First-principles data

DFT-r2SCAN predicts that Cu3Ni2Mg (space group R-3m, rhombohedral) has a formation energy of 0.01 eV/atom.
rev-vdW-DF2 gives neutral N_i in WTa3S7Se (space group Cm, monoclinic) (36-atom cell, μi = μi(pure element)) (remark: doubtful: it includes the strain energy of another functional's geometry) a defect formation energy of 1.22 eV.
DFT-HSE06 predicts that a (110) slab of Mg4Sr (space group I4/m, tetragonal) (10.2 Å thick film) has a workfunction of 3.69 eV.
r2SCAN+SOC predicts that a (101) slab of AgSr2 (space group I4/mcm, tetragonal) (13.2 Å thick film) has a computed E_gap of 0.00 eV.
vdW-DF2 gives Pt3Sn (space group P63/mmc) a N(E) within ~0.2 eV of EF of 0.567 states/eV per atom.
PET-MAD-S 1.6 (machine-learned potential) gives Zn_Ga in GaRh2Sc4 (space group R-3m, rhombohedral) (1 out of 4) an energy of substitution of 0.65 eV.
r2SCAN+rVV10 gives N substituting for O (site 5 of 5) in Ba2NiTe4O10Cl2 (space group P-1) (1 in 20) an energy of substitution of 4.21 eV.
EAM (force field) predicts that the (110) surface of Co3Pt4Cu (space group P4/mmm) (7.6 Å film) has a surface energy per unit area of 2.53 J/m2.
LAK gives AuCaSrAsO6 (space group Cm, monoclinic) (remark: doubtful: it includes the strain energy of another functional's geometry) a ΔE_mix vs. C2/m Sr2AuAsO6 and C2/m Ca2AuAsO6 of 10.12 meV atom⁻¹.
MVS gives the (110) surface of K2Li2SnTe4 (space group Fmm2) (17.3 Å film) a computed E_gap of 2.01 eV.
DFT-HSE06 gives neutral V_In in In2AgSr (space group Cmcm, orthorhombic) (32-site supercell) a N(E) within ~0.4 eV of EF of 0.343 states/eV per atom.
DFT-HSE06 predicts that GaRh2LaGe (space group I4mm, tetragonal) has a N(E) within ~0.4 eV of EF of 0.382 states/eV per atom.